DFT results

BiSb3S6, 2D slab, biaxially strained in plane by +1.6%; PBE+D3(BJ); ionization energy 5.91 eV
Zn2PI (P3m1); PBE+D3(BJ); ΔH_f -0.34 eV per atom
Ta7WC6Si2 (Cm), +1.6% uniaxial strain along [001]; PBE; electronic density of states near the Fermi level (within about 0.4 eV) 0.394 states/eV per atom; strain energy 1.644 meV per atom; σ_uniaxial (tensile > 0) 2.420 GPa
Mg4TeSeS2 (Cm); PBE; calculated minimum vertical band gap 2.028 eV
MoSSe, sheet; Stillinger-Weber (force field); in-plane ⟨Y_2D⟩ 96.61 N/m
Ge5Si (Imm2), (001) in-plane biaxial strain of +1%, no out-of-plane cell relaxation; GFN1-xTB (tight binding); lowest optical phonon frequency at Γ (imaginary shown as negative) 67.47 cm⁻¹
TiSiC2 (P3m1), (0001) in-plane biaxial strain of +2%; PBEsol; (0001) out-of-plane strain -1.290 %
TaMoS3Se (P3m1), (0001) in-plane biaxial strain of +1%; PBE+D3(BJ); volume per atom 19.0 Å^3/atom
Cd4Si3GeN8 (P1); r²SCAN; volume per atom 12.2 Å^3/atom
Sr2CoVO6 (P4/mmm); PET-OMat-S (machine-learned potential) (remark: without LO-TO splitting); maximum zone-center phonon frequency (no LO-TO splitting) 601 cm⁻¹
Y2PtZn (P4/mmm); SevenNet-l3i5 (machine-learned potential); ΔH_f -0.83 eV per atom
Ti4CoAlN2 (P-6m2); r²SCAN; electronic density of states near the Fermi level (within about 0.2 eV) 0.731 states/eV per atom